Formula, Symmetry, System, Functional, Remark, Result
LaGd2Ni9, "R-3m, rhombohedral", -, r²SCAN, -, volume 15 Å³/atom
Bi2SbS4Br, C2/m, -, r2SCAN+rVV10, -, volume 25 Å³/atom
SrAl2Sb2O7, R-3, -, r²SCAN, -, volume 16 Å³/atom
stannite CZGeS, -, Ta incorporated on the Cu sublattice, "r2SCAN, against HSE06's band edges", -, "defect's donor level, below the conduction-band bottom 0.36 eV; defect's acceptor level, above the valence-band top 1.27 eV; defect's deepest level, from the nearer band edge 0.77 eV"
Tl2MoF5, "Pnma, orthorhombic", -, r2SCAN+U, -, formation energy -2.4 eV/atom
(10-12) Ba3ZrRu2O9 surface, "P63/mmc, hexagonal", -, r²SCAN, -, surface energy 1.3 J/m2
(110) ZrCo4Al surface, "F-43m, cubic", -, r²SCAN, -, surface energy 2.3 J/m2
Cu3SbTe4, "I-42m, tetragonal", O interstitial, r2SCAN+rVV10, with the framework broken, binding energy of one added O atom 0.60 eV
(111) Y3Tl surface, "Pm-3m, cubic", -, r²SCAN, "on (111), next to Y", barrier to splitting adsorbed NH3 in r2SCAN 0.64 eV; transition-state energy for splitting NH3 in r2SCAN -0.31 eV; energy of NH3's fragments side by side in r2SCAN -3.12 eV
Hg4MnGa2Te8, "I-4m2, tetragonal", -, r2SCAN+rVV10, -, shear modulus 15 GPa; Young's modulus 39 GPa
Ni3In2O8, "C2/m, monoclinic", neutral O vacancy, r²SCAN, -, change of the net moment by a vacancy 0.00 μB
(20-3) Mg15HgTe8S8 surface, "C2, monoclinic", -, r²SCAN, -, surface energy 0.5 J/m2